With r²SCAN+rVV10, we obtain for acetylacetone (enol) adsorbed on Si(100)-(2×1), with one OH and one H on each dimer, and every OH on the same side of the row (coverage 0.85 per nm², intact) (remark: not checked against measurements; at best metastable, as a reacted form is lower in r2SCAN+rVV10) an adsorption energy (negative if bound) of -0.69 eV.
Calculations on C incorporated on the O sublattice in alpha-quartz silicon(IV) oxide (P3₂21, No. 154) (spin state with total moment 1 μB for defect charge -1 and 0 μB for defect charge -2) with r2SCAN meta-GGA (remark: one vibration describes it poorly; such barriers missed their lab check, and real ones can be far lower) yield a classical capture barrier from the configuration-coordinate curves (electron capture at charge -1) of 0.19 eV, a Marcus capture barrier (electron capture at charge -1) of 0.00 eV and a Marcus capture barrier (hole capture at charge -2) of 1.07 eV.
Calculations on the reaction SiCl2F* → SiClF* + Cl* on Si-terminated hexagonal MoSi2(10-11) with optB88-vdW//rev-vdW-DF2 (remark: the same calculation in rev-vdW-DF2 missed its lab check; the saddle has no imaginary mode on a rigid slab) yield an activation barrier from the adsorbed reactant of 0.10 eV.
Calculations on the reaction O-H* + HfI4 → O-HfI3* + HI at a full inhibitor layer of butylphosphonic acid (bound by BuPO3H2 + OH* → PC4H10O3* + H2O; 3.3 per nm²) on amorphous HfO₂ surface bearing 6.7 OH groups per nm² (surface cell area 1.19 nm², p = 10 Pa) with transition-state theory on HSE06-D3(BJ)//r²SCAN+rVV10 (remark: not checked against measurements; from a constrained structure, not a true saddle; one patch of a glass that a learned potential made; the true top may be higher; with estimated vibrations) yield a log10 of the net rate per site in s⁻¹, ignoring competing reactions (150 °C) of -2.8, a log10 of the net rate per site in s⁻¹, ignoring competing reactions (250 °C) of -2.7 and a log10 of the net rate per site in s⁻¹, ignoring competing reactions (350 °C) of -2.6.
With r2SCAN meta-GGA, we obtain for an O atom (bonded to 2 Ga and 2 Zn at 1.82 to 2.20 Å) in a-InGaZnO₄ (low density, 5.24 g/cc) (defect-free quenched configuration #8) (remark: such values missed their lab check; a learned potential made the glass) a quadrupole coupling C_Q of ¹⁷O of -2.84 MHz and a field-gradient asymmetry η of 0.88.
Calculations on SiH₃* → SiH₂* + H* on the Ni/Si-terminated NiSi(010) surface (lattice parameters b < a < c) with RPBE//rev-vdW-DF2 (remark: a pose with a barely broken bond is lower) yield an activation barrier from the adsorbed reactant of 0.47 eV.
Calculations on the reaction of Mo(CH₂CHCH₂)* with H* forming Mo* and CH₃CHCH₂* on Mo(110) with harmonic transition-state theory on r²SCAN+rVV10//rev-vdW-DF2 (remark: the same calculation in rev-vdW-DF2 missed its lab check on barriers) yield a log10 of the forward rate constant in s⁻¹ (200 °C, per site at unit coverages) of -0.8, a log10 of the forward rate constant in s⁻¹ (300 °C, per site at unit coverages) of 1.7, a log10 of the forward rate constant in s⁻¹ (400 °C, per site at unit coverages) of 3.5 and a log10 of the backward rate constant in s⁻¹ (300 °C, per site at unit coverages) of 7.8.
Calculations on (cyclopentadienyl)tris(dimethylamido)hafnium adsorbed on a full inhibitor layer of pyrrole (bound by pyrrole → C4H4N* + ½ H2; 4.7 per nm²), less one molecule per cell, on clean W(110) surface (surface cell area 1.48 nm², p = 10 Pa) with transition-state theory on rev-vdW-DF2//r²SCAN+rVV10 (remark: not checked against measurements; with estimated vibrations) yield a log10 of the equilibrium fractional coverage by the intact molecule, ignoring reactions (250 °C) of -6.8.
With detailed balance with unit sticking on RPBE//rev-vdW-DF2, we obtain for the BHCl₂ adsorbate on Ru(0001) (remark: the same calculation in rev-vdW-DF2 missed its lab check on binding energies) a log10 of the desorption rate constant in s⁻¹ (200 °C) of 6.2, a log10 of the desorption rate constant in s⁻¹ (300 °C) of 8.1 and a log10 of the desorption rate constant in s⁻¹ (400 °C) of 9.3.
Calculations on the gas-phase reaction SiCl3(CH2CH2CH3) + Si(OSiH3)3 → SiCl2(CH2CH2CH3) + SiCl(OSiH3)3 (second reactant: a molecular model of an E′ centre, which is a threefold Si with an unpaired electron; surface modeled: silica) with transition-state theory with Eckart tunneling on PW6B95-D3(BJ)//ωB97X-D3(BJ) (remark: not checked against measurements) yield a log10 of the rate constant in cm³ molecule⁻¹ s⁻¹ (100 °C, high-pressure limit) of -22.6, a log10 of the rate constant in cm³ molecule⁻¹ s⁻¹ (200 °C, high-pressure limit) of -21.4, a log10 of the rate constant in cm³ molecule⁻¹ s⁻¹ (300 °C, high-pressure limit) of -20.5 and a log10 of the rate constant in cm³ molecule⁻¹ s⁻¹ (400 °C, high-pressure limit) of -19.9.
With HSE06 on r²SCAN+rVV10 geometries, we obtain for halite-type GaN with dysprosium replacing 16.7% of the host cations (zero external stress, random alloy modelled by one Ga₄₀Dy₈N₄₈ SQS) (remark: the same calculation in r2SCAN+rVV10 missed its lab check) an energy relative to the wurtzite phase of 684.2 meV per formula unit.
Calculations on InP (F-43m) (in shear on (001) along [110], other stresses relaxed) with DFT (PBEsol) yield a true shear stress (at 35% shear strain) of 8.23 GPa.
With DFT (PBEsol), we obtain for O-deficient, Y-doped monoclinic Hf₀.₅Zr₀.₅O₂ (P21/c), 12.5% of cation sites holding Y and 3.12% of O sites empty for charge neutrality (zero external stress, random alloy modelled by one Hf₁₄Zr₁₄Y₄O₆₂ SQS) (remark: not checked against measurements) a mean optical permittivity of 4.96.
With DFT (PBEsol), we obtain for wurtzite ZnO with lanthanum substituted on 8.33% of cation sites and a compensating cation-vacancy concentration of 4.17% of cation sites (zero external stress, random alloy modelled by one Zn₄₂La₄O₄₈ SQS) (remark: not checked against measurements) a lattice constant a of 3.246 Å and a lattice constant c of 5.304 Å.
With B2GP-PLYP-D3(BJ)//ωB97X-D3(BJ), we obtain for the gas-phase dissociation SnH2F2 → SnHF2 + H (remark: not checked against measurements) a bond dissociation energy at 0 K of 3.01 eV.
Calculations on an inhibitor layer of hexafluoroacetylacetone (enol) (bound by Hhfac + OH* → C5HO2F6* + H2O) on amorphous Al₂O₃ surface bearing 7.2 OH groups per nm² (1.11 nm² periodic slab model) with r²SCAN+rVV10 (remark: this method missed its lab check on layers' densities and losses; one patch of a glass that a learned potential made; the slab has a lower form) yield a reaction energy per added molecule (from 0 to 0.9 per nm²) of -0.92 eV, a reaction energy per added molecule (from 0.9 to 1.8 per nm²) of -1.00 eV, a reaction energy per added molecule (from 1.8 to 2.7 per nm²) of 0.01 eV and a reaction energy per added molecule (from 2.7 to 3.6 per nm²) of 1.31 eV.